First-principles data

crystal; symmetry; system; theory; remark; Arrhenius activation energy of the c-axis mass-transport diffusion coefficient of Cu (not the tracer coefficient) at 300 °C [eV]; base-10 logarithm of the net-transport diffusion coefficient of copper along [001], as distinct from its tracer value, in cm²/s at 100 °C; base-10 logarithm of the net-transport diffusion coefficient of copper along [001], as distinct from its tracer value, in cm²/s at 300 °C; base-10 logarithm of the net-transport diffusion coefficient of copper along [001], as distinct from its tracer value, in cm²/s at 400 °C
CuAl; C2/m, no. 12; at stoichiometry, unit cell with monoclinic angle β = 125°; PBEsol + transition-state theory with r2SCAN vibrations; "the same calculation in r2SCAN missed its lab check on diffusion in compounds; leaves out a mechanism that could be faster; a lower path may exist"; 1.69; -24.3; -16.3; -14.1